Q: What does r2SCAN+rVV10 give for Se3Sn2 (Cc) (300 K)?
A: The median group velocity vg of the heat carriers in the most thermally resistive direction is 0.91 km s⁻¹ and the median relaxation time τ of the heat carriers in the most thermally resistive direction is 7.6 ps.

Task: estimate the r2SCAN+rVV10 result for Ba2GaInSe5 (Cmc21) (300 K).
Answer: median group velocity vg of the heat carriers in the most thermally resistive direction 1.7 km s⁻¹ and median relaxation time τ of the heat carriers in the most thermally resistive direction 13 ps

Q: What does r2SCAN+rVV10 give for B2S2O9 (C2) (at 300 K)?
A: The median group velocity vg of the heat carriers in the most thermally resistive direction is 1.4 km s⁻¹ and the median relaxation time τ of the heat carriers in the most thermally resistive direction is 6.0 ps.

Q: What does r2SCAN meta-GGA give for GaGeNSr2 (P21/m) (600 K)?
A: The median speed of the phonons responsible for heat conduction along the easiest heat-flow direction is 1.7 km s⁻¹ and the κ-weighted median phonon lifetime for transport along the most conductive direction is 4.8 ps.

Q: What does r2SCAN+rVV10 give for beta-BrNZr (600 K)?
A: The median speed of the phonons responsible for heat conduction along the easiest heat-flow direction is 2.5 km s⁻¹ and the κ-weighted median phonon lifetime for transport along the most conductive direction is 7.1 ps.

Q: What does r2SCAN meta-GGA give for BaTa2O6 (C2/m) (at 600 K)?
A: The median speed of the phonons responsible for heat conduction along the easiest heat-flow direction is 2.1 km s⁻¹ and the κ-weighted median phonon lifetime for transport along the most conductive direction is 1.8 ps.

Q: What does r2SCAN+rVV10 give for HfS2 (R-3m) (at 300 K)?
A: The median group velocity vg of the heat carriers in the most thermally resistive direction is 1.5 km s⁻¹ and the median relaxation time τ of the heat carriers in the most thermally resistive direction is 48 ps.

Task: estimate the r2SCAN meta-GGA result for N7P3Sr3 (P2/c) (300 K).
Answer: median group velocity vg of the heat carriers in the most thermally resistive direction 2.3 km s⁻¹ and median relaxation time τ of the heat carriers in the most thermally resistive direction 15 ps

Q: What does r2SCAN+rVV10 give for BiCuP2Se6 (R-3) (at 300 K)?
A: The median group velocity vg of the heat carriers in the most thermally resistive direction is 1.3 km s⁻¹ and the median relaxation time τ of the heat carriers in the most thermally resistive direction is 27 ps.

Q: What does r2SCAN+U give for CrF6Si (P-1) (300 K)?
A: The median speed of the phonons responsible for heat conduction along the easiest heat-flow direction is 2.5 km s⁻¹ and the κ-weighted median phonon lifetime for transport along the most conductive direction is 3.5 ps.

Task: estimate the r2SCAN meta-GGA result for CrGaS3 (Pnma) (300 K).
Answer: median speed of the phonons responsible for heat conduction along the easiest heat-flow direction 2.3 km s⁻¹ and κ-weighted median phonon lifetime for transport along the most conductive direction 30 ps

Q: What does r2SCAN+rVV10 give for ordered W0.75Mo0.25S2 (P-6m2) (600 K)?
A: The median group velocity vg of the heat carriers in the most thermally resistive direction is 1.5 km s⁻¹ and the median relaxation time τ of the heat carriers in the most thermally resistive direction is 120 ps.

Task: estimate the r2SCAN+U result for BaCo4O12Sb2 (I4/m) (600 K).
Answer: median speed of the phonons responsible for heat conduction along the easiest heat-flow direction 2.4 km s⁻¹ and κ-weighted median phonon lifetime for transport along the most conductive direction 5.3 ps

Task: estimate the r2SCAN meta-GGA result for CrO8P2 (C2/c) (300 K).
Answer: median speed of the phonons responsible for heat conduction along the easiest heat-flow direction 3.1 km s⁻¹ and κ-weighted median phonon lifetime for transport along the most conductive direction 5.3 ps

Q: What does r2SCAN meta-GGA give for triclinic CuO4W (P-1) (300 K)?
A: The median speed of the phonons responsible for heat conduction along the easiest heat-flow direction is 2.1 km s⁻¹ and the κ-weighted median phonon lifetime for transport along the most conductive direction is 11 ps.

Q: What does r2SCAN+rVV10 give for ordered Mg0.8Cd0.2Se (P3m1) (300 K)?
A: The median group velocity vg of the heat carriers in the most thermally resistive direction is 1.9 km s⁻¹ and the median relaxation time τ of the heat carriers in the most thermally resistive direction is 93 ps.